Computed values

compound	case	method	remark	result
reaction Ti(N(CH3)2)3Cp(g) + 3 Al(C2H5)3(g) → Al3Ti(s) + 3 CH3NCH2(g) + 23/2 C2H4(g) + 7/2 H2(g)	-	RPBE//rev-vdW-DF2	this method missed its lab check, putting depositions too far uphill	electronic reaction energy 9.58 eV; reaction free energy with each gas at 1 bar (200 °C) -1.09 eV; reaction free energy with each gas at 1 bar (300 °C) -3.02 eV; reaction free energy with each gas at 1 bar (400 °C) -4.92 eV
gas-phase reaction SiH2Br2 → SiHBr + HBr	-	transition-state theory on CCSD(T)//ωB97M-V with Lindemann falloff	the same calculation in ωB97M-V missed its lab check on main-group rates	log10 of the rate constant in s⁻¹ (300 °C, in 100 Pa of N2) -11.2
atomistic model 3 of SiO₂ on the basal planes of 4H-SiC	C atom (bonded to 1 O at 1.48 Å and 3 Si at 1.89 to 1.91 Å; 0.8 Å into the 4H-SiC from the interface at the C face (000-1) of 4H-SiC) in a stack	hybrid DFT (HSE06)	one small model of the interface	intrinsic-atomic-orbital (IAO) charge of C (ground state) -0.56 e
pristine RuAl (110) facet	surface Ru atom (bonded to 6 Al and 4 Ru, and to O of the adsorbate; 0.1 Å above the adsorbate-free surface's top heavy atom) beside intact adsorbed MeOH, surface coverage 1.00 nm⁻²	PBEsol ΔSCF on r²SCAN+rVV10 geometries	its lab check passed, but had no case like this; its calibration, in a metal, may not carry over	core-level Ru 3d5/2 binding energy (from the Fermi level, calibrated to one measured line) 278.83 eV
interstitial O in a stack of amorphous SiO2 between Ru(0001) electrodes with 1.1 more O per nm²	3.5 Å inside the electrode from interface 1, 10.5×10¹³ per cm²	DFT (r2SCAN)	one site in one model	length of the O atom's shortest bond, to Ru 1.91 Å; Bader charge of the O atom -0.98 e
amorphous Ga-Zn oxide (Ga:Zn = 1:1)	O atom (neighbours Ga at 1.91 Å (which has 4 O), Ga at 1.91 Å (4 O), Zn at 2.01 Å (3 O), Zn at 2.14 Å (4 O); 2.68 Å from the defect) at an O vacancy holding one H (charge +1; as H on metal; the missing O was bonded to 1 Ga and 3 Zn; nearest metals Zn at 1.7 Å, Zn at 1.8 Å, Zn at 2.6 Å, Ga at 3.2 Å and Ga at 3.2 Å)	r²SCAN ΔSCF	not checked against measurements; a learned potential made the glass; includes a lasting rearrangement of the glass; without the cell's charged background, about 0.2 eV higher per unit of positive charge	core-level O 1s binding-energy shift (relative to its element's mean in the defect-free film) 0.80 eV
amorphous Si₃N₄ surface with 4.3 NH₂ nm⁻² and 4.3 NH nm⁻²	reaction AcOH → OAc* + H* (by O-H scission, opening one of the surface's Si-N bonds; AcOH = acetic acid), cell footprint 1.16 nm², gas pressure set to 10 Pa	transition-state theory on HSE06-D3(BJ)//r²SCAN+rVV10	r2SCAN+rVV10 missed its lab check on sticking probabilities; its edge-sharing tetrahedra may be unusually reactive; one patch of a glass that a learned potential made; the product can fall back, so it assumes a further step that takes 1 s; the slab has a lower form; with estimated vibrations	log10 of the net rate per site in s⁻¹, ignoring competing reactions (150 °C) -0.4; log10 of the net rate per site in s⁻¹, ignoring competing reactions (250 °C) -3.0; log10 of the net rate per site in s⁻¹, ignoring competing reactions (350 °C) -4.8; log10 of the net rate per site in s⁻¹, ignoring competing reactions (450 °C) -6.0
reaction SnF₃Br(g) + e⁻ → SnF₃⁺(g) + Br(g) + 2e⁻	-	B2GP-PLYP-D3(BJ)//ωB97X-D3(BJ)	not checked against measurements	thermochemical threshold energy at 0 K 13.20 eV
tetragonal (P42/nmc) phase of Hf₀.₅Zr₀.₅O₂ doped with Cd on 6.25% of cation sites, with 3.12% of the O sites vacant for charge compensation	σ = 0, single SQS configuration, Hf₁₅Zr₁₅Cd₂O₆₂	DFT (r2SCAN)	not checked against measurements; the tetragonal cell is distorted, and is tetragonal only on average	mean optical permittivity 4.84
stack of Al2O3 on 4H-SiC(0001)	interface 1, the Si face, (0001), of 4H-SiC against Al2O3	HISS	one small model of the interface; the same calculation in HSE06 missed its lab check	valence band offset (VBM of 4H-SiC less that of amorphous Al2O3) 1.93 eV; conduction band offset (CBM of amorphous Al2O3 less that of 4H-SiC) 0.90 eV
gas-phase reaction Ge(NMe2)2(OiPr)2 → Ge(NMe2)(OiPr)2 + NMe2	-	ωB97M(2)//PBE0-D3(BJ)	not checked against measurements	bond dissociation enthalpy at 298 K 323.6 kJ/mol
Ge transport along the Σ9 (221) symmetric [11̄0]-tilt grain boundary in face-centered cubic Cu	-	DFT (r2SCAN)	this method missed its lab check	energy of the substitutional Ge above the most stable state of Ge there 0.00 eV; energy of the pair of substitutional Ge and a vacancy on Cu sites above the most stable state of Ge there 0.55 eV; energy of the Ge interstitial or interstitialcy above the most stable state of Ge there 0.95 eV